Simulation summary

FeCo4Ni2 (R3m, #160) was studied in MACE-MPA-0 (machine-learned potential) (remark: without LO-TO splitting), where its highest optical phonon frequency at Γ equals 254 1/cm. CaLa2ThN4 (I4/mmm, #139) was studied in DFT-PBEsol (remark: without LO-TO splitting), where its highest optical phonon frequency at Γ equals 428 1/cm. Within DFT-PBEsol, YGa4 (Imma, #74) (remark: without LO-TO splitting) is found to have a highest optical phonon frequency at Γ of 211 1/cm. Within DFT-PBEsol, La2CrGa6 (Fm-3m) (remark: not the ground state; without LO-TO splitting) is found to have a highest optical phonon frequency at Γ of 251 1/cm. Within DFT-PBEsol, V2NAs (P63/mmc, #194) (remark: without LO-TO splitting) is found to have a highest optical phonon frequency at Γ of 589 1/cm. Within EAM (force field), Ag5Cu2 (C2/m) (remark: without LO-TO splitting) is found to have a highest optical phonon frequency at Γ of 216 1/cm. La3IrPd2Sn3 (P-62m, #189) was studied in DFT-PBEsol (remark: without LO-TO splitting), where its highest optical phonon frequency at Γ equals 173 1/cm. MgZr2As2 (P4/mbm) was studied in PET-OMAD-S (machine-learned potential) (remark: without LO-TO splitting), where its highest optical phonon frequency at Γ equals 269 1/cm. Within DFT-PBEsol, Sc4Ag2ZnGa (R-3m) (remark: without LO-TO splitting) is found to have a highest optical phonon frequency at Γ of 211 1/cm. RhSbO4 (P21/c, #14) was studied in DFT-PBEsol (remark: without LO-TO splitting), where its highest optical phonon frequency at Γ equals 708 1/cm. Within PET-OMat-S (machine-learned potential), Ca8PN4 (F-43m, #216) (remark: without LO-TO splitting) is found to have a highest optical phonon frequency at Γ of 462 1/cm. La2Cu2Ga (Immm, #71) was studied in MACE-MPA-0 (machine-learned potential) (remark: doubtful: it relaxed to a cell whose proportions differ from the given one's by over 8%; without LO-TO splitting), where its highest optical phonon frequency at Γ equals 142 1/cm. Within DFT-PBEsol, Cu6Zn (R-3, #148) (remark: without LO-TO splitting) is found to have a highest optical phonon frequency at Γ of 233 1/cm. Within PET-OMat-S (machine-learned potential), Nb5Te (Cmmm, #65) (remark: without LO-TO splitting) is found to have a highest optical phonon frequency at Γ of 223 1/cm. Within DFT-PBEsol, Hf2CSb (P63/mmc, #194) (remark: without LO-TO splitting) is found to have a highest optical phonon frequency at Γ of 581 1/cm. Within SevenNet-l3i5 (machine-learned potential), Co2Ni3 (I4/mmm, #139) (remark: without LO-TO splitting) is found to have a highest optical phonon frequency at Γ of 325 1/cm. Fe7Ni2 (P-3m1, #164) was studied in EAM (force field) (remark: without LO-TO splitting), where its highest optical phonon frequency at Γ equals 369 1/cm. Within DFT-PBEsol, CrZrTaC3 (Imm2, #44) (remark: without LO-TO splitting) is found to have a highest optical phonon frequency at Γ of 694 1/cm. Within EAM (force field), Ti3Co2Cu (P-3m1, #164) (remark: without LO-TO splitting) is found to have a highest optical phonon frequency at Γ of 270 1/cm. CdHg2Zn2Te5 (R3m) was studied in SevenNet-0 (machine-learned potential) (remark: without LO-TO splitting), where its highest optical phonon frequency at Γ equals 156 1/cm. Within DFT-PBEsol, Mn3Fe5 (R-3m, #166) (remark: not the ground state; doubtful; without LO-TO splitting) is found to have a highest optical phonon frequency at Γ of 289 1/cm. Within PET-MAD-S 1.6+D3(BJ) (machine-learned potential), FrZnI3 (Cmc21, #36) (remark: without LO-TO splitting) is found to have a highest optical phonon frequency at Γ of 199 1/cm. Within SevenNet-0 (machine-learned potential), Ag2GeTe3 (Cc, #9) (remark: without LO-TO splitting) is found to have a highest optical phonon frequency at Γ of 207 1/cm. Within DFT-PBEsol, ScAg8 (I4/mmm, #139) (remark: without LO-TO splitting) is found to have a highest optical phonon frequency at Γ of 207 1/cm.